First-principles data

Q: What does DFT-r2SCAN give for the (10-17) surface of Nb2Cr3C4 (R-3m)?
A: The surface energy γ is 1.84 J/m^2.

Q: What does DFT-r2SCAN give for a (010)-oriented wurtzite-derived BeCN2 surface?
A: The surface energy γ is 1.37 J/m^2.

Task: estimate the DFT-r2SCAN result for a (011)-oriented triclinic NiCoThLa10Sb11 surface (P1, No. 1).
Answer: surface energy γ 0.89 J/m^2

Q: What does DFT-r2SCAN give for the (01-11) surface of MnRhGa (P3m1)?
A: The surface energy γ is 1.62 J/m^2.

Task: estimate the DFT-r2SCAN result for a (211)-oriented tetragonal CoCrErSi2 surface (P4/nmm, No. 129) (remark: perhaps lowered by a distortion).
Answer: surface energy γ 1.88 J/m^2

Task: estimate the r2SCAN+rVV10 result for the (100) surface of PdS2O7 (I4/m).
Answer: surface energy γ 0.09 J/m^2

Q: What does r2SCAN+rVV10 give for a (100)-oriented orthorhombic In2Tl4Se5 surface (Pna2_1, No. 33) (remark: perhaps lowered by a distortion)?
A: The surface energy γ is 0.42 J/m^2.

Q: What does DFT-r2SCAN give for a (112)-oriented tetragonal PtIr3Mn2Cr2 surface (P-4m2, No. 115)?
A: The surface energy γ is 2.18 J/m^2.

Task: estimate the DFT-r2SCAN result for a (111)-oriented cubic V4BS8 surface (F-43m, No. 216).
Answer: surface energy γ 0.48 J/m^2

Q: What does DFT-r2SCAN give for a (010)-oriented orthorhombic AlCoMn surface (Cmcm, No. 63)?
A: The surface energy γ is 1.99 J/m^2.

Task: estimate the DFT-r2SCAN result for a (001)-oriented monoclinic Re4Al6La6Sr6Ba3O35 surface (C2/m, No. 12) (remark: may be polar).
Answer: surface energy γ 1.52 J/m^2

Q: What does DFT-r2SCAN give for a (113)-oriented tetragonal SnPdCoSc surface (P4/nmm, No. 129)?
A: The surface energy γ is 1.54 J/m^2.

Q: What does DFT-r2SCAN give for a (110)-oriented cubic Ni8Sc5Lu3 surface (Pm-3m, No. 221) (treated as non-magnetic)?
A: The surface energy γ is 1.40 J/m^2.

Task: estimate the DFT-r2SCAN result for the (001) surface of HfZrO4 (P-4m2).
Answer: surface energy γ 1.44 J/m^2

Q: What does DFT-r2SCAN give for a (100)-oriented tetragonal Cr3Ge surface (P4/mmm, No. 123)?
A: The surface energy γ is 1.57 J/m^2.

Q: What does DFT-r2SCAN give for a (102)-oriented orthorhombic NiCrGdSmSi4 surface (Pmmn, No. 59)?
A: The surface energy γ is 1.57 J/m^2.

Task: estimate the DFT-r2SCAN result for a (111)-oriented cubic ZnNiMn2 surface (Fm-3m, No. 225).
Answer: surface energy γ 1.73 J/m^2

Task: estimate the DFT-r2SCAN result for a (11-22)-oriented hexagonal Co3W surface (P-6m2, No. 187).
Answer: surface energy γ 2.20 J/m^2

Q: What does DFT-PBEsol give for a (110)-oriented monoclinic CoMo surface (P2_1/m, No. 11)?
A: The surface energy γ is 3.08 J/m^2.

Task: estimate the DFT-r2SCAN result for a (331)-oriented cubic IrScTe surface (F-43m, No. 216).
Answer: surface energy γ 1.24 J/m^2

Q: What does DFT-PBEsol give for a (0001)-oriented hexagonal Fe7B3 surface (P6_3mc, No. 186)?
A: The surface energy γ is 3.00 J/m^2.

Q: What does DFT-r2SCAN give for a (01-13)-oriented trigonal AlPt3O2 surface (P3m1, No. 156)?
A: The surface energy γ is 1.57 J/m^2.

Q: What does r2SCAN+rVV10 give for a (0001)-oriented trigonal Mn2Be2Zn9As2Te10 surface (P3m1, No. 156)?
A: The surface energy γ is 0.88 J/m^2.

Q: What does DFT-r2SCAN give for the (2-1-12) surface of Ga2IrO6 (P312)?
A: The surface energy γ is 0.90 J/m^2.